DFT results

According to r²SCAN, PbZr(BO3)2 (R-3c) has a closest B–O contact distance of 1.37 Å, a closest Zr–O contact distance of 2.09 Å and a closest Pb–O contact distance of 2.61 Å.